Relaxed structures from a DFT study of SiF4 adsorbed on a free monolayer of WS2

They can include metastable forms and reference structures, such as a clean host or a free molecule. Learned potentials proposed many of the starting structures, and made any amorphous part.

A slab (F4S32SiW16), relaxed in r2SCAN+rVV10 with the first atom held:
53
Lattice="12.6823 0 0 -6.3411 10.9832 0 0 0 20" pbc="T T F"
S 1.585 0.915 5
S 4.757 0.915 5
S 7.926 0.916 5.002
S 11.095 0.915 5
S -0.001 3.663 5
S 3.171 3.662 5
S 6.341 3.661 5.002
S 9.511 3.661 5.002
S -1.586 6.407 5.002
S 1.585 6.408 5.001
S 4.755 6.407 5.002
S 7.926 6.407 5.002
S -3.17 9.152 5
S 0 9.153 5.002
S 3.17 9.153 5.002
S 6.34 9.152 5
W -0.003 1.832 6.561
W 3.173 1.832 6.561
W 6.341 1.831 6.564
W 9.511 1.831 6.564
W -1.586 4.577 6.564
W 1.585 4.576 6.562
W 4.755 4.577 6.564
W 7.926 4.577 6.565
W -3.171 7.323 6.564
W -0.001 7.322 6.564
W 3.17 7.322 6.564
W 6.34 7.323 6.564
W -4.756 10.065 6.561
W -1.586 10.068 6.563
W 1.585 10.068 6.564
W 4.756 10.068 6.563
S 1.585 0.915 8.114
S 4.755 0.915 8.126
S 7.926 0.915 8.126
S 11.097 0.915 8.126
S 0 3.661 8.126
S 3.169 3.661 8.126
S 6.34 3.661 8.127
S 9.512 3.661 8.127
S -1.586 6.407 8.126
S 1.585 6.406 8.126
S 4.755 6.407 8.126
S 7.926 6.407 8.127
S -3.171 9.154 8.126
S -0.001 9.153 8.126
S 3.171 9.153 8.126
S 6.341 9.153 8.126
F 2.869 1.636 11.071
F 0.312 1.707 11.059
F -4.813 10.44 11.078
Si 1.568 0.936 11.574
F 1.561 0.946 13.134

A slab (F4S32SiW16), relaxed in r2SCAN+rVV10 with the first atom held:
53
Lattice="12.6823 0 0 -6.3411 10.9832 0 0 0 20" pbc="T T F"
S 1.585 0.915 5
S 4.755 0.916 5.002
S 7.925 0.916 5.002
S 11.094 0.915 5
S -0.001 3.662 5
S 3.171 3.661 4.999
S 6.34 3.661 5.001
S 9.509 3.661 5
S -1.587 6.409 4.999
S 1.584 6.409 5
S 4.755 6.408 5.001
S 7.925 6.408 5.001
S -3.172 9.154 5.001
S -0.001 9.154 5.002
S 3.169 9.154 5.001
S 6.34 9.153 5.001
W -0.002 1.828 6.561
W 3.169 1.832 6.564
W 6.34 1.831 6.564
W 9.511 1.831 6.564
W -1.589 4.579 6.56
W 1.587 4.579 6.56
W 4.755 4.577 6.563
W 7.925 4.577 6.563
W -3.172 7.323 6.563
W -0.002 7.322 6.564
W 3.169 7.323 6.563
W 6.34 7.323 6.563
W -4.757 10.069 6.563
W -1.587 10.069 6.564
W 1.584 10.069 6.564
W 4.754 10.069 6.563
S 1.583 0.916 8.126
S 4.754 0.916 8.127
S 7.925 0.916 8.127
S 11.096 0.915 8.126
S -0.001 3.662 8.113
S 3.17 3.663 8.125
S 6.34 3.662 8.126
S 9.51 3.663 8.126
S -1.588 6.408 8.125
S 1.584 6.407 8.126
S 4.754 6.407 8.125
S 7.925 6.408 8.125
S -3.172 9.153 8.126
S -0.001 9.153 8.126
S 3.17 9.153 8.126
S 6.34 9.153 8.125
F -1.24 2.883 11.074
F 1.316 3.008 11.07
F -0.07 5.159 11.056
Si 0.002 3.687 11.571
F 0.005 3.699 13.131
